## MnNi3 (space group P6_3/mmc)
r2SCAN results
density of states N(E) averaged over approximately EF ± 0.2 eV: 0.654 states/eV per atom
spin polarization near the Fermi level: -50.97 %
maximum atom-resolved spin moment: 3.677 Bohr magnetons
experimental value: MnNi3 (Pm-3m): ordered moment = 3.2 μB (for Mn, ordered alloy)

## Ge2NiRuSm (space group I-4m2)
HSE12 results
remark: doubtful: the run may have ended in a false, metastable or unconverged electronic or spin state
density of states N(E) averaged over approximately EF ± 0.2 eV: 0.252 states/eV per atom
spin polarization near the Fermi level: 18.23 %
maximum atom-resolved spin moment: 5.864 Bohr magnetons

## ordered Si2.5Ge0.5N4 (space group Cc)
LDA results
remark: doubtful: it includes the strain energy of another functional's geometry
ΔHf: -1.3 eV/atom

## In4GaP4As (space group I-4m2)
PBEsol results
GH: 33.49 GPa
polycrystalline Young's modulus (Hill): 86.13 GPa
stiffness matrix element C11: 118.9 GPa
stiffness matrix element C12: 29.43 GPa
stiffness matrix element C13: 52.35 GPa